In the lab, VSbO4 (P42/mnm) shows a density of 5980 kg/m³.
Task: estimate the r2SCAN result for VSbO4 in I41md.
Answer: energy above the hull (EAH) 0.0 meV/atom, E_coh 5.17 eV/atom, density ρ 5.96 g/cc and formation energy with SOC -2.071 eV/atom

Task: estimate the r2SCAN result for the bismuth tantalum oxide BiTa3O9 in No. 11.
Answer: energy above the hull (EAH) 11 meV/atom, E_coh 6.76 eV/atom, density ρ 8.87 g/cc and formation energy with SOC -2.734 eV/atom